Computed values

1. monoclinic IrPt3Si4 [Pm], -1.2% (010) biaxial strain: DFT-PBE average volume per atom 14.9 Å³ per atom
2. tetragonal ZrPCl [P-4m2], pressurized to 1 GPa: DFT (LDA) electron effective mass m* 0.17 m0